At the HSE06 level, V_O defect in the interface region of a-La2O3 on a-HfO2 (5.7 Å deep in the a-La2O3 layer measured from interface 1, bonded to 4 La) (remark: one site in one model; the glass itself may hold the carrier; the defect moves or rebonds away from this site; not converged with the cell's size; a lower structure may be missing; this method missed its lab check) shows a transition level above valence band of amorphous La2O3 (+2/-1) of 4.13 eV, a transition level below conduction band of amorphous La2O3 (+2/-1) of 0.59 eV, a transition level above valence band of amorphous HfO2 (+2/-1) of 4.85 eV and a transition level below conduction band of amorphous HfO2 (+2/-1) of 0.71 eV. According to transition-state theory with Eckart tunneling on PW6B95-D3(BJ)//ωB97X-D3(BJ), the protolytic elimination of HF from TaF4I + HI to form TaF3I2 in the gas phase (remark: the same calculation in ωB97M-V missed its lab check on rates) has a log10 of the rate constant in cm³ molecule⁻¹ s⁻¹ (100 °C, high-pressure limit) of -19.2, a log10 of the rate constant in cm³ molecule⁻¹ s⁻¹ (200 °C, high-pressure limit) of -18.0, a log10 of the rate constant in cm³ molecule⁻¹ s⁻¹ (300 °C, high-pressure limit) of -17.2 and a log10 of the rate constant in cm³ molecule⁻¹ s⁻¹ (400 °C, high-pressure limit) of -16.6. According to r2SCAN+rVV10 on rev-vdW-DF2 geometries, an ordered monolayer of the phosphonic acid C6H7O3P (R-PO(OH)2 → RPO3H* + ½ H2, R = phenyl) on clean θ-TaN(0001) (Ta-terminated) (coverage 4.48 molecules nm⁻², 2 per surface cell) (remark: this kind of calculation missed its lab check; such changes were mostly too negative; a packing with broken molecules is lower, so the layer may not last) has a change in work function on coating of -3.49 eV. According to r2SCAN, an In atom (bonded to 4 O; 3.53 Å from the defect) at an O vacancy holding one H (charge +1; as H on metal; the missing O was bonded to 1 In, 1 Ga and 2 Zn; nearest metals Ga at 1.8 Å, Zn at 2.0 Å, In at 2.5 Å, Zn at 2.6 Å and Ga at 3.2 Å) in amorphous mixed oxide of indium, gallium and zinc in the atomic proportions 1:1:4 (remark: such values missed their lab check, which had only other elements; a learned potential made the glass; the sign means little, as η is near 1) has a quadrupole coupling C_Q of ¹¹⁵In of -193 MHz and a field-gradient asymmetry η of 0.90. At the r2SCAN level, a Ga atom (bonded to 4 O; to 5 O without the defect; 2.37 Å from the defect) at an O vacancy holding one H (charge -1; as H on metal; the missing O was bonded to 3 Ga and 1 Zn; nearest metals Ga at 1.5 Å, Ga at 1.8 Å, Zn at 2.2 Å, Ga at 2.4 Å and Zn at 3.4 Å) in amorphous In-Ga-Zn oxide (In:Ga:Zn = 1:4:1) (remark: such values missed their lab check; a learned potential made the glass; it may ionize in a larger cell; metals trap two of the electrons, and in HSE06 such forms are almost never as stable as charge +1) shows a quadrupole coupling C_Q of ⁷¹Ga of -17.5 MHz and a field-gradient asymmetry η of 0.89. According to HSE06, a vacant O site with 2 N occupying 2 adjacent O sites, near the amorphous HfO2/amorphous InGaZn4O7 interface (d_int = 0.2 Å (in a-HfO2, from interface #1)) (remark: one site in one model; shallow levels aren't counted; involves a charge at which two N have bonded as N2 or its anion; the defect moves or rebonds away from this site; its depth differs with its charge) has a stable charge with the Fermi level at the VBM of amorphous InGaZn4O7 of 6 e and a stable charge with the Fermi level at the CBM of amorphous InGaZn4O7 of 5 e. At the RPBE//rev-vdW-DF2 level, the TiSi2(111) surface reaction SiCl4* → SiCl3* + Cl* (C54 structure, Si-terminated slab, 5.9 at./nm² of preadsorbed I) (cell cross-section 1.36 nm^2) (remark: the layer has a lower arrangement that the search missed; the barrier may be too high, as the path starts above the reactants' lowest state; the layer rearranges into a higher form than its reference, and a lower one may exist; DFT didn't follow the whole path) shows an energy of the transition state relative to the gas-phase reactant of 3.06 eV and an energy of the transition state less that on the clean surface, both relative to the gas of 1.93 eV. According to r2SCAN, Ta_i migration in Mo3Si in Pm-3n has a Bader charge of Ta (at the transition state) of 0.36 e, a magnetic moment of Ta (at the transition state) of 0 μB, a relaxation volume (at the transition state) of 28.9 Å³, a shortest Ta-Mo distance (at the transition state) of 2.27 Å and a shortest Ta-Si distance (at the transition state) of 2.48 Å.